Formula & Space group & Case & Functional & Remark & ω_max(Γ) [cm⁻¹] \\
\hline
GdCuMnGe₂ & I-4m2 & (100) in-plane biaxial strain of -3.6% & DFT-HSE06 & without LO-TO splitting & 281 \\